Calculated properties

Ta4WN5 (P-6m2, no. 187) was studied in DFT-PBEsol, where its density of states within about 0.2 eV of the Fermi energy equals 0.244 states/eV per atom, its VRH shear modulus G equals 232.0 GPa, its VRH Young's modulus equals 575.8 GPa, its elastic stiffness coefficient c11 equals 670.2 GPa, its elastic stiffness coefficient c12 equals 196.7 GPa and its elastic stiffness coefficient c13 equals 202.8 GPa.
B2 MnPd (Pm-3m) (+2.4% biaxial strain in the (001) plane, other dimensions held) was studied in hybrid DFT (HSE06) (remark: not the ground state), where its density of states within about 0.2 eV of the Fermi energy equals 0.314 states/eV per atom, its spin polarization around the Fermi energy equals -10.60 %, its maximum site-projected spin moment equals 4.522 μB and its mean in-plane stress σ∥ (positive = tensile) equals 4.583 GPa. When unstrained MnPd (P4/mmm) is measured, the ordered moment is 4.4 μB (for Mn, neutron diffraction).
Within DFT-PBEsol, Ir3In2Al (P4/mmm, no. 123) is found to have a density of states within about 0.2 eV of the Fermi energy of 0.325 states/eV per atom.
Within r²SCAN+SOC, ScAlSi (I41md, no. 109) is found to have a density of states within about 0.2 eV of the Fermi energy of 0.176 states/eV per atom.
A15 Mo3Sn (-2% biaxial strain in the (001) plane) was studied in r²SCAN+D3(BJ), where its density of states within about 0.2 eV of the Fermi energy equals 0.547 states/eV per atom, its ΔE vs. the undeformed cell equals 21.23 meV per atom and its mean in-plane stress σ∥ (positive = tensile) equals -10.82 GPa.
TiNbZn6 (P4/mmm, no. 123) was studied in GAM, where its density of states within about 0.2 eV of the Fermi energy equals 0.592 states/eV per atom.
BaInPdCd (R3m, no. 160) was studied in DFT-PBEsol, where its density of states within about 0.2 eV of the Fermi energy equals 0.631 states/eV per atom, its average Fermi velocity equals 4.397 10⁵ m/s, its VRH shear modulus G equals 19.20 GPa, its VRH Young's modulus equals 50.45 GPa, its elastic stiffness coefficient c11 equals 92.52 GPa and its elastic stiffness coefficient c12 equals 53.17 GPa.
Within DFT (r2SCAN), AlGa (P-6m2, no. 187) is found to have a density of states within about 0.2 eV of the Fermi energy of 0.393 states/eV per atom, an unscreened plasma energy averaged over polarisation directions of 13.37 eV, an in-plane Drude plasma frequency of 12.80 eV, an unscreened plasma frequency along c of 14.46 eV, a directionally averaged resistivity–mean free path product of 4.871 10⁻¹⁶ Ω m² and a basal-plane resistivity scaling figure of merit (ρ0λ) of 5.310 10⁻¹⁶ Ω m².
FeNi3Al4 (P4/mmm, no. 123) was studied in hybrid DFT (HSE06), where its density of states within about 0.2 eV of the Fermi energy equals 0.232 states/eV per atom.
Within DFT-PBEsol, TiAs (titanium arsenide) (P63/mmc, no. 194) (at 5 GPa) is found to have a density of states within about 0.2 eV of the Fermi energy of 0.391 states/eV per atom.
SnGe6C (P3m1, no. 156) (+2.25% uniaxial strain along [0001], other dimensions held) was studied in hybrid DFT (HSE06), where its density of states within about 0.2 eV of the Fermi energy equals 0.134 states/eV per atom.
Within DFT (r2SCAN), Y3InS (Pm-3m, no. 221) is found to have a density of states within about 0.2 eV of the Fermi energy of 0.474 states/eV per atom, an unscreened plasma energy averaged over polarisation directions of 3.140 eV and a directionally averaged resistivity–mean free path product of 24.38 10⁻¹⁶ Ω m².
Within DFT (LDA), Ti3Au2Ga (P4/mmm, no. 123) is found to have a density of states within about 0.2 eV of the Fermi energy of 1.023 states/eV per atom.
Within AM05, full-Heusler LiRh2Si is found to have a density of states within about 0.2 eV of the Fermi energy of 0.235 states/eV per atom and an average Fermi velocity of 9.110 10⁵ m/s.
HfMo3C2N2 (P3m1, no. 156) was studied in DFT (r2SCAN), where its density of states within about 0.2 eV of the Fermi energy equals 0.347 states/eV per atom.
Fr2CsAuF6 (Fm-3m, no. 225) was studied in DFT (r2SCAN), where its density of states within about 0.2 eV of the Fermi energy equals 0.970 states/eV per atom.
ZrPd3 (Pm-3m, no. 221) was studied in hybrid DFT (HSE06), where its density of states within about 0.2 eV of the Fermi energy equals 0.291 states/eV per atom and its average Fermi velocity equals 3.125 10⁵ m/s.
Within optB88-vdW, corundum V2O3 (R-3c) (+2% biaxial strain in the (11-20) plane, other dimensions held) is found to have a density of states within about 0.2 eV of the Fermi energy of 0.312 states/eV per atom, a spin polarization around the Fermi energy of 31.61 % and a maximum site-projected spin moment of 1.048 μB. Experiment gives unstrained V2O3 (R-3c) an ordered moment of 1.2 μB (for V).
Within LDA (VWN), PtTe (R-3m, no. 166) is found to have a density of states within about 0.2 eV of the Fermi energy of 0.469 states/eV per atom and an average Fermi velocity of 7.907 10⁵ m/s.
Ta3Nb5Au2 (Amm2, no. 38) (at 8 GPa) was studied in hybrid DFT (HSE06), where its density of states within about 0.2 eV of the Fermi energy equals 0.668 states/eV per atom.
Within DFT (r2SCAN), Cu4Sn (I4/m, no. 87) (+1.6% biaxial strain in the (001) plane) is found to have a density of states within about 0.2 eV of the Fermi energy of 0.248 states/eV per atom and a mean in-plane stress σ∥ (positive = tensile) of 1.144 GPa.
Fe2Co3Ge (P-3m1, no. 164) (-1% uniaxial strain along [0001]) was studied in DFT-PBEsol, where its density of states within about 0.2 eV of the Fermi energy equals 0.859 states/eV per atom, its spin polarization around the Fermi energy equals -56.22 %, its maximum site-projected spin moment equals 2.763 μB, its ΔE vs. the undeformed cell equals 1.178 meV per atom and its σ (uniaxial, tension positive) equals -3.346 GPa.
rock-salt indium monoselenide (Fm-3m, no. 225) (+1.5% biaxial strain in the (001) plane) was studied in hybrid DFT (HSE06), where its density of states within about 0.2 eV of the Fermi energy equals 0.413 states/eV per atom, its average Fermi velocity equals 9.368 10⁵ m/s, its ΔE vs. the undeformed cell equals 1.501 meV per atom and its mean in-plane stress σ∥ (positive = tensile) equals 0.584 GPa.
Within TM, SrLaO4 (Cm) (remark: doubtful: a missing or small moment may come from starting with too little spin, or none) is found to have a density of states within about 0.2 eV of the Fermi energy of 1.123 states/eV per atom.
Within rev-vdW-DF2, 1T-PdSe2 (P-3m1) (+1% uniaxial strain along [0001]) is found to have a density of states within about 0.2 eV of the Fermi energy of 0.424 states/eV per atom, an average Fermi velocity of 5.230 10⁵ m/s, a ΔE vs. the undeformed cell of 0.292 meV per atom and a σ (uniaxial, tension positive) of 0.443 GPa.
Sc3Zr (Cmmm, no. 65) was studied in HSEsol, where its density of states within about 0.2 eV of the Fermi energy equals 1.283 states/eV per atom and its average Fermi velocity equals 2.489 10⁵ m/s.
HfWCS (P-6m2) was studied in vdW-DF2, where its density of states within about 0.2 eV of the Fermi energy equals 0.521 states/eV per atom.
Within DFT-PBEsol, Sc2SeTe (R-3m, no. 166) is found to have a density of states within about 0.2 eV of the Fermi energy of 0.558 states/eV per atom, an average Fermi velocity of 3.343 10⁵ m/s, a VRH shear modulus G of 37.42 GPa, a VRH Young's modulus of 96.96 GPa, an elastic stiffness coefficient c11 of 124.2 GPa and an elastic stiffness coefficient c12 of 51.26 GPa.
SrNi2B2N (I4/mmm, no. 139) (on the lattice of SrRh2B2N) was studied in TM, where its density of states within about 0.2 eV of the Fermi energy equals 0.556 states/eV per atom.
Within DFT-PBEsol, MgIr3 (Imm2, no. 44) (-2.25% biaxial strain in the (001) plane, other dimensions held) is found to have a density of states within about 0.2 eV of the Fermi energy of 0.432 states/eV per atom, an average Fermi velocity of 5.894 10⁵ m/s, a ΔE vs. the undeformed cell of 31.33 meV per atom and a mean in-plane stress σ∥ (positive = tensile) of -16.72 GPa.
PdNi2InSb (P3m1, no. 156) was studied in MS-PBEl, where its density of states within about 0.2 eV of the Fermi energy equals 0.506 states/eV per atom.
MoCo (P4/mmm, no. 123) (+2% biaxial strain in the (001) plane) was studied in TPSS, where its density of states within about 0.2 eV of the Fermi energy equals 0.747 states/eV per atom, its average Fermi velocity equals 4.578 10⁵ m/s, its ΔE vs. the undeformed cell equals 14.43 meV per atom and its mean in-plane stress σ∥ (positive = tensile) equals 8.968 GPa.